Calculated properties

- zinc-blende TiC in F-43m, neutral Cu interstitial defect (Cu(i)), 54-atom supercell: HSEsol calculated gap between filled and empty levels 0.000 eV, largest spin moment on one atom 0.040 μB
- LaYSc6 in P-6m2: HSE06 density of states within about 0.4 eV of the Fermi level 1.322 states/eV per atom
- Sr2NiCuAs2 in P-6m2: HSE12s (remark: doubtful) density of states within about 0.4 eV of the Fermi level 0.213 states/eV per atom
- LaNi2Ga in R-3m, (10-10) surface, 12.0 Å film: HSEsol (remark: doubtful: it includes the strain energy of another functional's geometry) surface energy 1.66 J/m²
- Ag2Al (010) in Cm, 8.7-Å-thick slab: HISS calculated band gap 0.00 eV
- YCu2Bi2Te2O4 in I4/mmm, neutral Bi monovacancy (V(Bi)), vs. pure elements, 33 atoms/cell: r²SCAN+D3(BJ) formation energy 5.06 eV
- Rb2MnBr4 in I4/mmm: AM05 largest spin moment on one atom 4.313 μB
- Sn2Si7C in R3m: LDA volume 19.8 Å³ per atom
- ZrVS2Se2 in P2/m, sheet, 2 layers: r²SCAN+D3(BJ) mean distance to the nearest neighbour 2.479 Å, height between the outermost atoms 9.303 Å, mean spacing of the layers 6.004 Å
- Au5Ag4 in I4/mmm, neutral Ag interstitial (Ag(i)), 27-site supercell, μ_Au at the Au-rich limit: PET-MAD-S 1.6 (machine-learned potential) formation energy 4.59 eV
- ordered In0.5Al0.5P0.75As0.25 in Cmm2, Fe dopant on an Al site (Fe(Al)), 1 out of 8: PBEsol (remark: doubtful: the moment doesn't fit the electron count, so bands are partly filled on this k-mesh) net spin moment of the cell 4.872 μB, largest spin moment on one atom 3.200 μB
- Au7Ag5 in C2/m: HSE06 (remark: doubtful) density of states within about 0.4 eV of the Fermi level 0.210 states/eV per atom
- Cs2SCl4Br2 in I4/mmm: WC hole mass (harmonic mean over directions) 2.387 m_e
- ordered Hg0.25Zn0.75Te (010) in Cm, 6.5-Å-thick slab: HSE06 ionization energy 5.65 eV
- TiPtAl2 in P4/mmm: mTASK (remark: doubtful: the average over energy may be far from the value at the Fermi level itself, and can even change the other way) density of states within about 0.4 eV of the Fermi level 0.329 states/eV per atom
- Ca3PdAg2 in P4/mmm, neutral Ag vacancy, 24-atom cell, from the pure elements: PBEsol formation energy 0.72 eV